First-principles data

r²SCAN gives Hg substituting for Au in YRhAuAg (space group Pmmm) (1 in 8) a unit-cell parameter a of 4.031 Å, a b-axis length of 4.112 Å, a c of 4.414 Å, a mean dopant-site bond length (CN = 12) of 2.986 Å and a per-atom volume change ΔV/V0 of 0.798 %.
PBEsol+D3 predicts that a two-dimensional crystal of rhombohedral Al2B4N5P (space group R3) (number of layers: 2) (remark: doubtful) has an electron affinity of 4.26 eV.
GGA-PBEsol predicts that orthorhombic Cr4FeAl6 (space group Immm) (remark: not the ground state) has a mean density of states in a window of roughly ±0.4 eV centred on EF of 0.828 states/eV per atom, a spin polarization ratio near the Fermi energy of -0.19 %, a maximum spin magnetic moment on a single atom of 2.341 μ_B and a ΔH_mix relative to Fe5Al6 (Immm) and Cr5Al6 (Immm) of 1.450 meV per atom.
TM predicts that a neutral Ag vacancy (site 1 of 2) in trigonal silver antimony ditelluride (AgSbTe2) (space group P-3m1) (36-atom host supercell, chemical potentials taken from the elemental phases) (remark: doubtful: it includes the strain energy of another functional's geometry) has a formation energy of 0.44 eV.
GGA-PBEsol gives a Mn substitutional on Cu in chalcopyrite copper aluminium ditelluride (1 of 8 replaced) a cell spin magnetic moment of 4.07 μ_B and a maximum spin magnetic moment on a single atom of 3.695 μ_B.
B1WC predicts that a neutral Ga-on-Al antisite defect in rhombohedral InGaAl2O6 (space group R-3) (40-atom supercell) has a calculated maximum gap around the Fermi energy of 4.623 eV and a calculated electronic gap between occupied and empty levels of 4.623 eV.
SG4 predicts that triclinic Ba3AlSb2SO8 (space group P-1) (close dopant pair) (remark: doubtful: it includes the strain energy of another functional's geometry) has a defect pairing energy (negative when pairing is favourable) of -0.660 eV.
r²SCAN predicts that Mg3IrAu2 (space group P4/mmm) has a mean density of states in a window of roughly ±0.2 eV centred on EF of 0.260 states/eV per atom.
r2SCAN+rVV10 predicts that the (110) surface of YTaN2O (space group Pnma) (9.2 Å film) (remark: doubtful: it includes the strain energy of another functional's geometry) has a specific surface energy of 2.24 J/m^2.
LDA gives a (010)-oriented surface of orthorhombic Ca2CdAs2 (space group Cmc21) (16.2 Å thin film) (remark: doubtful: it includes the strain energy of another functional's geometry) a specific surface energy of 0.85 J/m^2.
r²SCAN gives a Sn substitutional on Ge in cubic TaGe (space group P213) (1 of 16 replaced) a mean density of states in a window of roughly ±0.4 eV centred on EF of 0.338 states/eV per atom.
DSH predicts that a neutral Mo interstitial in WMoS3Se (space group Cm) (36-atom cell) has a calculated electronic gap between occupied and empty levels of 0.520 eV.
r2SCAN+D3(BJ) predicts that a two-dimensional crystal of monoclinic InGaSSe (space group Cm) (number of layers: 2) has an effective mass of electrons of 0.35 m₀.
r²SCAN gives a neutral Zn-on-Sn antisite defect (site 2 of 3) in tetragonal Sr2CaZn3Sn4 (space group P-4m2) (30-atom supercell) an average nearest-neighbor outward relaxation at the defect site of -0.147 Å and a largest host-atom relaxation distance of 0.165 Å.
HSE predicts that Al substituting for Ge (site 3 of 3) in Sr2Pt3AgGe4 (space group C222) (1 in 12) has an energy of substitution of -0.23 eV.
HSE predicts that Hg substituting for In in La2InBi5 (space group Cmmm) (1 in 4) has an energy of substitution of 0.04 eV.
r²SCAN gives hexagonal TaMo7Ga4C4 (space group P-6m2) (intermediate pair) a mean density of states in a window of roughly ±0.4 eV centred on EF of 0.549 states/eV per atom and a defect pairing energy (negative when pairing is favourable) of -0.072 eV.
HSE predicts that Ga6N2P3As (space group P3m1) has a calculated electronic gap between occupied and empty levels of 0.000 eV.
r²SCAN predicts that cubic MgRh2 (space group Fd-3m) has a unit-cell parameter a of 7.238 Å.
HISS predicts that a (111)-oriented surface of K2PtCl6-type potassium hexachlorotitanate(IV) (5.6 Å thin film) has a calculated Eg^dir of 4.320 eV.
vdW-DF-cx gives a (010)-oriented surface of orthorhombic Sr3Cu2O5 (space group Immm) (5.9 Å thin film) an electron affinity of 3.05 eV.
HISS gives a (11-20)-oriented surface of rhombohedral Al4NP3 (space group R3m) (3.7 Å thin film) a VBM depth below vacuum of 6.70 eV.
GAM gives a neutral Ne interstitial defect in tetragonal AuAg2In (space group P4/mmm) (32-atom host supercell, chemical potentials taken from the elemental phases) (remark: doubtful: it includes the strain energy of another functional's geometry) a formation energy of 5.43 eV.
PET-OMat-S (machine-learned potential) predicts that a neutral Ni vacancy in monoclinic CaIrNi (space group C2/m) (36-atom host supercell, chemical potentials taken from the elemental phases) has a formation energy of 1.46 eV.
PBEsol+SOC predicts that a (110)-oriented surface of tetragonal CoNi3 (space group P4/mmm) (3.5 Å thin film) has a work function of 5.03 eV.
r²SCAN predicts that a neutral Rh vacancy (site 1 of 2) in tetragonal Ti2MnFeRh2Al2 (space group P-4m2) (32-atom supercell) (remark: doubtful) has an average nearest-neighbor outward relaxation at the defect site of -0.110 Å and a largest host-atom relaxation distance of 0.192 Å.
vdW-DF-C09 predicts that orthorhombic HfCoGe (space group Pnma) has a mean density of states in a window of roughly ±0.4 eV centred on EF of 0.696 states/eV per atom.
r²SCAN gives the (101) surface of Y3AgZn2 (space group P4/mmm) (10.1 Å film) a mean nearest-neighbour distance of 3.011 Å, a film thickness measured between the outermost atomic centers of 8.828 Å and a closest atom–atom distance of 2.931 Å.
GGA-PBEsol gives a (110)-cut slab of Mg2AuAg (ca. 9 Å thick, outermost silver exchanged for palladium) (remark: doubtful) a mean density of states in a window of roughly ±0.2 eV centred on EF of 0.393 states/eV per atom.
r²SCAN predicts that the (010) surface of Ti3Mo5 (space group C2/m) (9.0 Å film) has a mean nearest-neighbour distance of 2.650 Å, a film thickness measured between the outermost atomic centers of 6.825 Å and a closest atom–atom distance of 2.622 Å.
r²SCAN predicts that a (110)-oriented surface of tetragonal Hf2MnIr (space group P4/mmm) (11.2 Å thin film) has a calculated bandgap of 0.00 eV.
MVS gives a (010)-oriented surface of orthorhombic Ag3BrI2 (space group Imm2) (13.5 Å thin film) a calculated Eg^dir of 2.550 eV.